Calculated properties

Ac3AsS2 (space group I4/mmm) by DFT-r2SCAN → ρ 7.54 g cm⁻³, signed distance to the hull of all other phases (positive above) 13 meV atom⁻¹, cohesive energy per atom 5.36 eV/atom, N(E<sub>F</sub>) 0.39 per eV per atom
Na<sub>23</sub>Nb<sub>8</sub>O<sub>32</sub> (space group P1, #1) by DFT-r2SCAN → ρ 3.81 g cm⁻³, signed distance to the hull of all other phases (positive above) 24 meV atom⁻¹, cohesive energy per atom 5.06 eV/atom
Cs<sub>2</sub>Y<sub>2</sub>Ti<sub>3</sub>O<sub>10</sub> (space group P-1, #2) by r²SCAN+U+rVV10 → ρ 5.23 g cm⁻³, signed distance to the hull of all other phases (positive above) 9 meV atom⁻¹
Pt<sub>4</sub>Si<sub>3</sub>As (space group P2<sub>1</sub>, #4) by DFT-PBEsol → ρ 12.49 g cm⁻³, signed distance to the hull of all other phases (positive above) 114 meV atom⁻¹, N(E<sub>F</sub>) 0.31 per eV per atom
ZrIrSi (space group Pnma, #62) by DFT-r2SCAN → ρ 10.75 g cm⁻³, signed distance to the hull of all other phases (positive above) -117 meV atom⁻¹, cohesive energy per atom 7.03 eV/atom, N(E<sub>F</sub>) 0.57 per eV per atom
CuV<sub>2</sub>O<sub>6</sub> (space group C2/c, #15) by r²SCAN+U → ρ 4.32 g cm⁻³, signed distance to the hull of all other phases (positive above) 6 meV atom⁻¹
ThMgCo<sub>2</sub> (space group Pmma, #51) by DFT-r2SCAN → ρ 8.13 g cm⁻³, signed distance to the hull of all other phases (positive above) 77 meV atom⁻¹, cohesive energy per atom 4.30 eV/atom, N(E<sub>F</sub>) 0.97 per eV per atom
Sr<sub>12</sub>GeAs<sub>3</sub>N<sub>4</sub> (space group P2<sub>1</sub>/m, #11) by DFT-r2SCAN → ρ 4.39 g cm⁻³, signed distance to the hull of all other phases (positive above) 17 meV atom⁻¹, cohesive energy per atom 3.64 eV/atom, N(E<sub>F</sub>) 0.28 per eV per atom
SnGeSi8 (space group I-4) by r²SCAN+rVV10 → ρ 3.22 g cm⁻³, signed distance to the hull of all other phases (positive above) 41 meV atom⁻¹, cohesive energy per atom 4.56 eV/atom
Li<sub>2</sub>Ca<sub>2</sub>SiTe (space group Pmc2<sub>1</sub>, #26) by r²SCAN+rVV10 → ρ 3.02 g cm⁻³, signed distance to the hull of all other phases (positive above) 9 meV atom⁻¹, cohesive energy per atom 3.39 eV/atom
Pt<sub>11</sub>Ge<sub>6</sub> (space group Amm2, #38) by DFT-r2SCAN → ρ 15.70 g cm⁻³, signed distance to the hull of all other phases (positive above) 57 meV atom⁻¹, cohesive energy per atom 5.42 eV/atom, N(E<sub>F</sub>) 0.20 per eV per atom
NbMo<sub>6</sub>S<sub>8</sub> (space group P1, #1) by DFT-r2SCAN → ρ 5.45 g cm⁻³, signed distance to the hull of all other phases (positive above) 22 meV atom⁻¹, cohesive energy per atom 5.09 eV/atom
Sr<sub>3</sub>Sb<sub>2</sub>O (space group P-62m, #189) by DFT-r2SCAN → ρ 4.93 g cm⁻³, signed distance to the hull of all other phases (positive above) 134 meV atom⁻¹, cohesive energy per atom 3.85 eV/atom
CuMg<sub>4</sub>O<sub>5</sub> (space group C2/m, #12) by r²SCAN+U → ρ 4.25 g cm⁻³, signed distance to the hull of all other phases (positive above) 21 meV atom⁻¹
Al1 C12 Si10 V1 (space group P-42m, tetragonal) by DFT-r2SCAN → ρ 3.30 g cm⁻³, cohesive energy per atom 6.32 eV/atom
InGaS<sub>3</sub> (space group P6<sub>1</sub>, #169) by DFT-r2SCAN → ρ 3.89 g cm⁻³, signed distance to the hull of all other phases (positive above) -9 meV atom⁻¹, cohesive energy per atom 3.60 eV/atom
Ba<sub>6</sub>Mg<sub>19</sub>Al<sub>4</sub> (space group F-43m, #216) by BEEF-vdW → ρ 2.79 g cm⁻³, signed distance to the hull of all other phases (positive above) 5 meV atom⁻¹, N(E<sub>F</sub>) 0.53 per eV per atom
MoBS<sub>3</sub> (space group P-3m1, #164) by r²SCAN+rVV10 → ρ 4.14 g cm⁻³, signed distance to the hull of all other phases (positive above) 13 meV atom⁻¹, cohesive energy per atom 5.08 eV/atom
Na2Ni2Mo3O12 (space group C2/c) by r²SCAN+U → ρ 3.97 g cm⁻³, signed distance to the hull of all other phases (positive above) 17 meV atom⁻¹
Sc2Ti6TaN11 (space group P-1) by DFT-r2SCAN → ρ 5.49 g cm⁻³, signed distance to the hull of all other phases (positive above) 78 meV atom⁻¹, cohesive energy per atom 6.55 eV/atom, N(E<sub>F</sub>) 0.22 per eV per atom
CuO<sub>2</sub> (space group Pbca, #61) by r²SCAN+U → ρ 5.40 g cm⁻³, signed distance to the hull of all other phases (positive above) 125 meV atom⁻¹
Ag<sub>2</sub>Cd<sub>2</sub>InV<sub>3</sub>O<sub>12</sub> (space group C2, #5), spin-restricted by DFT-r2SCAN → ρ 5.52 g cm⁻³, cohesive energy per atom 4.83 eV/atom
Al3NbO4(PO4)2 (space group P2/c) by DFT-r2SCAN → ρ 2.85 g cm⁻³, signed distance to the hull of all other phases (positive above) 50 meV atom⁻¹, cohesive energy per atom 6.11 eV/atom
SrCuSi (space group P2<sub>1</sub>3, #198) by DFT-r2SCAN → ρ 4.49 g cm⁻³, signed distance to the hull of all other phases (positive above) 46 meV atom⁻¹, cohesive energy per atom 3.82 eV/atom, N(E<sub>F</sub>) 0.36 per eV per atom
KSc<sub>2</sub>V<sub>4</sub>Si<sub>8</sub>O<sub>24</sub> (space group C2/m, #12) by DFT-r2SCAN → ρ 3.28 g cm⁻³, cohesive energy per atom 6.34 eV/atom, N(E<sub>F</sub>) 0.232 per eV per atom
LiAg<sub>4</sub>F<sub>5</sub> (space group I4, #79) by DFT-r2SCAN → ρ 6.94 g cm⁻³, signed distance to the hull of all other phases (positive above) 20 meV atom⁻¹, cohesive energy per atom 3.29 eV/atom
TaPt2 (space group Cmcm) by DFT-r2SCAN → ρ 20.07 g cm⁻³, cohesive energy per atom 7.22 eV/atom, N(E<sub>F</sub>) 0.438 per eV per atom
CsSrRu<sub>4</sub>As<sub>4</sub> (space group P4/mmm, #123) by DFT-PBEsol → ρ 7.19 g cm⁻³, N(E<sub>F</sub>) 0.40 per eV per atom
BaLaTiN<sub>3</sub> (space group P2<sub>1</sub>/c, #14) by DFT-r2SCAN → ρ 5.70 g cm⁻³, cohesive energy per atom 5.75 eV/atom
Sc<sub>4</sub>Si<sub>3</sub> (space group I-43d, #220) by DFT-r2SCAN → ρ 3.19 g cm⁻³, signed distance to the hull of all other phases (positive above) 63 meV atom⁻¹, cohesive energy per atom 5.07 eV/atom, N(E<sub>F</sub>) 0.13 per eV per atom
Gd<sub>4</sub>Ti<sub>3</sub>O<sub>12</sub> (space group P2<sub>1</sub>/c, #14) by DFT-r2SCAN → ρ 6.89 g cm⁻³, signed distance to the hull of all other phases (positive above) 81 meV atom⁻¹, cohesive energy per atom 6.92 eV/atom
ScGaHfSe4 (space group P21/m) by r²SCAN+rVV10 → ρ 5.93 g cm⁻³, signed distance to the hull of all other phases (positive above) 92 meV atom⁻¹, cohesive energy per atom 4.91 eV/atom